With r2SCAN+U, we obtain for SrFe(PO4)F2 [P2_1/c] an electron occupation of the 2p subshell per fluorine atom of 5.7 and an occupied F 2p band center relative to the valence band maximum of -3.75 eV. Calculations on Na2Si2S5 [Cmcm] with r2SCAN yield a c-axis hole mass m_h,c of 1.7 m₀, an effective mass of holes in the a direction of 1.9 m₀ and a hole eff. mass (b direction) of 6.3 m₀. Calculations on tantalum disulfide (TaS2) [R-3m] with r2SCAN+rVV10 yield a K_0 of 48 GPa. With r2SCAN, we obtain for BaZnGa2Si [Imm2] an electron occupation of the 5p subshell per barium atom of 5.9, an E_F-referenced center of mass of the occupied Ba 5p partial DOS of -13.63 eV, an electron occupation of the 3d subshell per zinc atom of 10, an E_F-referenced center of mass of the occupied Zn 3d partial DOS of -7.53 eV, an electron occupation of the 4s subshell per gallium atom of 1.2 and an E_F-referenced center of mass of the occupied Ga 4s partial DOS of -6.65 eV. With r2SCAN+SOC, we obtain for C6H6BrClKNO3S [P21/c] a r2SCAN+SOC band gap of 3.21 eV. Calculations on Y6Ni2S [P21/c] with r2SCAN yield a V/N of 25.4 Å³/atom. With r2SCAN+SOC, we obtain for PtTeCl2 [P2_1/m] a spin splitting of the valence band of 0.00 meV, a valence-band spin-splitting coefficient α of 0.00 eV Å, a conduction-band spin splitting of 0.00 meV and a k-linear conduction-band spin-splitting coefficient of 0.00 eV Å. With r2SCAN, we obtain for TaMnIrZn [I-4m2] a highest spin moment in any atom-centred sphere of 3.68 Bohr magnetons. Calculations on RbLiBeF4 [P6_3] with r2SCAN yield a conduction-band effective mass of 0.62 m₀. Calculations on ZrPd6Sn [P4/mmm] with r2SCAN yield an Im ε_inter at ħω = 3 eV of 14 and an Im ε_inter at ħω = 5 eV of 7.3. With r2SCAN, we obtain for Ni14RuGe [Amm2] a Ni–Ni nearest-neighbor distance of 2.45 angstrom and a nearest-neighbour bond length d(Ru–Ge) of 2.48 angstrom. Calculations on Ba2SrBi2 [Ibam] with r2SCAN+rVV10 yield a bulk-to-shear modulus ratio of 2.25, a longitudinal sound velocity of 2.68 km s⁻¹, a v_t of 1.41 km s⁻¹, a Debye-averaged speed of sound of 1.58 km s⁻¹, a θ_D of 131 K and a minimal lattice thermal conductivity (k_min) of 0.24 W/(m K).